Formula & Functional & Remark & Result \\
\hline
amorphous C52Si24H19O5 at 2.405 g/cm³ & r2SCAN+rVV10 & a learned potential made the glass & harmonic phonon specific heat at 500 K 1.18 J/g·K; harmonic phonon specific heat at 600 K 1.30 J/g·K \\
a-Ge22.22Sb22.22Se44.44Te11.11 & r2SCAN+rVV10 & a learned potential made the glass & harmonic phonon specific heat at 500 K 0.266 J/g·K; harmonic phonon specific heat at 600 K 0.267 J/g·K \\
a-SiO2-Al2O3-La2O3-SrO (molar ratio 61.7:13:10.5:14.8) & r2SCAN+rVV10 & a learned potential made the glass & harmonic phonon specific heat at 500 K 0.689 J/g·K; harmonic phonon specific heat at 600 K 0.725 J/g·K \\
a-Si0.82Mg0.18O1.44N0.25 & r2SCAN+rVV10 & a learned potential made the glass; the cells have voids & harmonic phonon specific heat at 500 K 0.984 J/g·K; harmonic phonon specific heat at 600 K 1.05 J/g·K \\
a-Se43As33S24 & r2SCAN+rVV10 & a learned potential made the glass & harmonic phonon specific heat at 100 K 0.244 J/g·K; harmonic phonon specific heat at 150 K 0.297 J/g·K; harmonic phonon specific heat at 200 K 0.325 J/g·K; harmonic phonon specific heat at 250 K 0.341 J/g·K; harmonic phonon specific heat at room temperature 0.350 J/g·K; harmonic phonon specific heat at 400 K 0.361 J/g·K \\
a-Ta2O5-La2O3-Al2O3 (molar ratio 60:23:17) & r2SCAN+rVV10 & a learned potential made the glass & harmonic phonon specific heat at 100 K 0.139 J/g·K; harmonic phonon specific heat at 150 K 0.203 J/g·K; harmonic phonon specific heat at 200 K 0.253 J/g·K; harmonic phonon specific heat at 250 K 0.292 J/g·K; harmonic phonon specific heat at room temperature 0.321 J/g·K; harmonic phonon specific heat at 400 K 0.359 J/g·K \\
amorphous Hf46Zr29Ba25 oxide & r2SCAN+rVV10 & a learned potential made the glass & harmonic phonon specific heat at 100 K 0.145 J/g·K; harmonic phonon specific heat at 150 K 0.207 J/g·K; harmonic phonon specific heat at 200 K 0.255 J/g·K; harmonic phonon specific heat at 250 K 0.290 J/g·K; harmonic phonon specific heat at room temperature 0.315 J/g·K; harmonic phonon specific heat at 400 K 0.346 J/g·K \\
a-Si0.88Al0.12O1.03N0.61 & r2SCAN+rVV10 & a learned potential made the glass & harmonic phonon specific heat at 100 K 0.211 J/g·K; harmonic phonon specific heat at 150 K 0.365 J/g·K; harmonic phonon specific heat at 200 K 0.502 J/g·K; harmonic phonon specific heat at 250 K 0.620 J/g·K; harmonic phonon specific heat at room temperature 0.719 J/g·K; harmonic phonon specific heat at 400 K 0.869 J/g·K \\
a-La2O3-Ta2O5 (molar ratio 50:50) & r2SCAN+rVV10 & a learned potential made the glass & harmonic phonon specific heat at 500 K 0.352 J/g·K; harmonic phonon specific heat at 600 K 0.362 J/g·K \\
a-Si0.67Al0.33O0.98N0.57 & r2SCAN+rVV10 & a learned potential made the glass & harmonic phonon specific heat at 100 K 0.210 J/g·K; harmonic phonon specific heat at 150 K 0.369 J/g·K; harmonic phonon specific heat at 200 K 0.511 J/g·K; harmonic phonon specific heat at 250 K 0.631 J/g·K; harmonic phonon specific heat at room temperature 0.732 J/g·K; harmonic phonon specific heat at 400 K 0.880 J/g·K \\
a-Hf0.56Zr0.32Al0.12O1.64N0.2 & r2SCAN+rVV10 & a learned potential made the glass & harmonic phonon specific heat at 100 K 0.131 J/g·K; harmonic phonon specific heat at 150 K 0.200 J/g·K; harmonic phonon specific heat at 200 K 0.255 J/g·K; harmonic phonon specific heat at 250 K 0.296 J/g·K; harmonic phonon specific heat at room temperature 0.327 J/g·K; harmonic phonon specific heat at 400 K 0.366 J/g·K \\
a-HfO2-SrO-La2O3 (molar ratio 55.1:36.8:8.1) & r2SCAN+rVV10 & a learned potential made the glass & harmonic phonon specific heat at 100 K 0.150 J/g·K; harmonic phonon specific heat at 150 K 0.211 J/g·K; harmonic phonon specific heat at 200 K 0.256 J/g·K; harmonic phonon specific heat at 250 K 0.288 J/g·K; harmonic phonon specific heat at room temperature 0.311 J/g·K; harmonic phonon specific heat at 400 K 0.339 J/g·K \\